First-principles data

Mg$_2$Ge$_4$TeS$_2$Se$_3$ in Cm, monoclinic | LDA (remark: doubtful: it includes the strain energy of another functional's geometry) | energy of mixing from Mg2Ge4S3Se3 and Mg2Ge4Te3Se3 in the Cm structure 6.597 meV/atom
Mg$_2$Ge$_4$Te$_2$SSe$_3$ in Cm, monoclinic | PET-OMAD-S (machine-learned potential) (remark: doubtful: the cell and its end members may not have kept one structure) | energy of mixing from Mg2Ge4S3Se3 and Mg2Ge4Te3Se3 in the Cm structure -8.007 meV/atom